We ran HSE on the tantalum interstitial (Ta_{i}) in α-Al2O3 (space group No. 167) (charge 0, spin 1/2, about C1 symmetry, nucleus: Al with 6 O at 1.83 to 2.05 Å, 2.96 Å from the atom with the most spin) (remark: the isotropic part lacks core polarization) and found that its isotropic ²⁷Al HFCC is 19.5 MHz and its ²⁷Al anisotropic hyperfine constant b (A∥ = a + 2b) is 0.56 MHz.
We ran r²SCAN on HSE06 geometries on a defect pair of a substitutional sulfur impurity at the nitrogen site and a substitutional titanium impurity at the aluminum site (SN–TiAl) in AlN (charge +1, spin 1/2, about Cs symmetry, nucleus: Al with 4 N at 1.86 to 1.91 Å, 3.26 Å from the atom with the most spin, mean of 2 alike) (remark: the isotropic part lacks core polarization) and found that its isotropic ²⁷Al HFCC is 5.77 MHz and its ²⁷Al anisotropic hyperfine constant b (A∥ = a + 2b) is 0.78 MHz.